Computed values

Task: estimate the r²SCAN+rVV10 result for monoclinic Ge$_4$SSe$_2$Te in Pm (ordered Pm structure with 22% unlike-atom pairs).
Answer: computed band-gap energy 0.85 eV

Q: What does HSE06 give for Ba3ZrHf2O9 in P4/mmm (on the lattice of Ba3ZrTi2O9)?
A: The computed band-gap energy is 5.10 eV.